TiHfC2 (R-3m) by r2SCAN -> RMS Fermi velocity vF,rms 7.12 10⁵ m/s, a-axis plasma energy ħω_p 3.74 eV, plasma frequency ωp along b 3.74 eV, ωp,c 3.89 eV